First-principles data

| compound | space group | system | method | result |
|---|---|---|---|---|
| Al$_3$LiNaSbTe$_4$ | Pm | - | derived from HSE06, and from the study of doping limits (r2SCAN+rVV10, against HSE06's band edges) | energy span from the hole-doping limit to the electron-doping limit 1.13 eV |
| Cs3Pd2 | R-3 | (0001) surface | DFT (r2SCAN) | valence band maximum below the vacuum level 2.01 eV |
| Pt$_2$TiMg(100) slab | I4/mmm | - | DFT (r2SCAN) | work function 4.36 eV |
| hafnium(IV) fluoride(11$\bar{2}$0) slab | R3m | - | r2SCAN+rVV10 | valence band maximum below the vacuum level 10.94 eV |